First-principles data

PET-OMat-S (machine-learned potential) run on GaB3PSb2As (Pm) finished: volume = 17.6 Å^3/atom
optB88-vdW run on triclinic ordered KLi4Ta0.5Nb0.5O5 (P1, no. 1), ε_biax = +0.8% in the (010) plane (remark: doubtful) finished: CBM effective mass = 5.35 m₀